Calculated properties

zircon-type hafnium orthosilicate, vacancy on the Si sublattice, spin state with total moment 2 μB for defect charge 0 and 1 μB for defect charge -1 by HSE06 (remark: the same atoms are lower as another defect; such values missed their lab check) => emission width at 0 K (electron capture at charge 0) 0.62 eV, emission width at 0 K (hole capture at charge -1) 0.53 eV
β-Si$_3$N$_4$(0001) surface with 6.0 NH$_2$ groups and 6.0 NH groups per nm², etch step (*N)SnF3 + HF(g) → *NH + SnF4(g) (HF breaking the last Sn-N back bond; once the site has reacted with 2 HF; Sn in place of the reacting Si atom; the site also has a dative bond to *NH; the site also has a dative bond to *NH2), simulation box with 1.50 nm² in-plane area by r2SCAN+rVV10 => zero-point correction to the activation barrier (from the adsorbed state) -0.05 eV, zero-point correction to the transition-state energy (relative to the separated reactants) 0.02 eV, zero-point correction to the adsorption energy before reaction 0.08 eV, zero-point correction to the reaction energy (from the separated reactants to the separated products) 0.05 eV
hydroxylated m-HfO$_2$($\bar{1}$11) with terminal and bridging OH coverages of 2.3 and 2.3 nm⁻², Hf atom (bonded to 4 Cl, and to 2 O of the surface) of intact adsorbed HfCl4, adsorbate coverage of 0.76 per nm² by HSE06 ΔSCF on r2SCAN+rVV10 geometries (remark: its lab check passed, but had no case like this; partly dissociated, with a bond stretched by over 18%; its calibration, in a metal, may not carry over; at best metastable, as a reacted form is lower; a bond of the surface opens; less sure for a transition metal in a compound) => core-level Hf 4f7/2 binding energy (from the vacuum level of the adsorbate-free surface, calibrated to one measured line) 22.03 eV
Ag(001)/P4mm-KNbO$_3$(001)/Ag(001) junction in short circuit, 17 cation planes thick, ending in NbO2, fcc Ag strained to fit the film, abrupt single-domain model, polarity named as it started by LDA on r2SCAN+rVV10 geometries (remark: the same calculation in HSE06 missed its lab check; the film lost most of its polarization as it relaxed; sensitive to the k-mesh; carriers spilled into the film in r2SCAN+rVV10, so barriers and fields reflect a pinned band edge, not the interface; rough, as the potential in the film isn't linear) => electron barrier (interface that the polarization points away from) -0.51 eV, electron barrier (interface that the polarization points toward) -0.46 eV, hole barrier (interface that the polarization points away from) 1.99 eV, hole barrier (interface that the polarization points toward) 1.95 eV
orthorhombic tritantalum pentanitride (No. 63), Nb substitutional on Ta, occupying 8f with 6 N neighbours averaging 2.09 Å, pure elements as chemical-potential references by r2SCAN with HSE06 band edges (remark: a lower state may be missing; not checked against measurements) => formation energy with Fermi level in mid gap 0.53 eV, most stable charge with Fermi level in mid gap 0.00 e
H-transfer step from adsorbed CH$_2$CHCH$_2$ to the Co(0001) surface, CH$_2$CHCH$_2$* → CH$_2$CHCH* + H* by rev-vdW-DF2 (remark: not checked against measurements) => reaction energy (each species adsorbed separately) 0.00 eV
gas-phase dissociation Ni(CO)3(CNMe) → Ni(CO)3 + CNMe, CNMe: methyl isocyanide by ωB97M-V//ωB97X-D3(BJ) (remark: not checked against measurements) => bond dissociation energy at 0 K 1.10 eV
AlH(CH₃)₂* + RhCl(PF₃)₂* → AlH(CH₃)₂Cl* + Rh(PF₃)₂* on RhAl(110) (Al/Rh termination) by r2SCAN+rVV10//rev-vdW-DF2 (remark: this method puts whole depositions too far uphill; a bond is so stretched that an adsorbate may be little more than its pieces) => reaction energy (each species adsorbed separately) -0.99 eV